Calculated properties

Mg4Co3IrSn4 [I-42m]
functional: DFT (LDA)
remark: doubtful: it includes the strain energy of another functional's geometry
mixing enthalpy with respect to P4/nmm MgCoSn and P4/nmm MgIrSn: 4.805 meV atom⁻¹